DFT results

r²SCAN predicts that Zr2Fe3Al [P63/mmc] has a total magnetic moment per atom of 0.00 Bohr magnetons per atom.

r²SCAN predicts that Mn2Rh [Cmcm] has a highest magnetic moment on any atom of 3.80 Bohr magnetons, a magnetisation μ0M of 0.00 T, an absolute value of the spin polarization at EF of 0.00 % and an energy gain of the FM state over the most stable alternative spin configuration of -286 meV per magnetic atom.

r²SCAN predicts that orthorhombic GdTiO3 (010) has a surface energy σ of 1.55 J m-2.

HSE06 gives Rb2Ca(TeO3)2 [R-3m] a calculated Eg^dir of 5.00 eV.